4H-SiC [P63mc], (10-10) surface, 5.4 Å film, hydrogen-capped by DFT (PBE) -> excess energy per unit surface area vs. the bulk and free H2 molecules -0.069 J/m2
wurtzite SiGe, (10-10)-oriented surface, 10.1 Å film with H-terminated surfaces by DFT (PBEsol) (remark: doubtful) -> excess energy per unit surface area vs. the bulk and free H2 molecules 0.254 J/m2
diamond-cubic Ge [Fd-3m], (001) surface, 10.1 Å film, hydrogen-capped by PET-OMAD-S (machine-learned potential) -> excess energy per unit surface area vs. the bulk and free H2 molecules 0.543 J/m2